Calculated properties

With r2SCAN+SOC, we obtain for a Sb dopant on a Se site (next to 1 Ta and 2 W) in a sheet of TaWS₂Se₂ (1/12 substitution) (remark: doubtful) a work function of 5.76 eV.
With HSEsol+SOC, we obtain for the (110) surface plane of HfZrMoZn (F-43m, cubic) (slab thickness = 4.7 Å) a work function of 4.16 eV.
Calculations on the (10-10) surface of YRhZn (P-62m) (12.2 Å film) with DFT (PBEsol) yield a work function of 3.17 eV.
Calculations on the (001) surface plane of VGa₂Al₈ (P-1, triclinic) (slab thickness = 20.8 Å) with MS-B86bl yield a work function of 4.20 eV.
With HSEsol, we obtain for the (10-11) surface plane of La₃Y₂ (R-3m, rhombohedral) (slab thickness = 9.3 Å) a work function of 3.13 eV.
With N12, we obtain for the (110) surface plane of Pt₂ZnSi₂ (C2/m, monoclinic) (slab thickness = 16.5 Å) a work function of 4.61 eV.
Calculations on the (101) surface of Zr5Al3 (I4/mcm) (12.0 Å film) with MS-PBEl yield a work function of 3.61 eV. As measured, Zr5Al3 (phase not stated) has a work function of 3 eV (1550 K, approximate).
With r2SCAN meta-GGA, we obtain for the (010) surface of Pt5Sn (Cmmm) (11.9 Å film) a work function of 5.43 eV.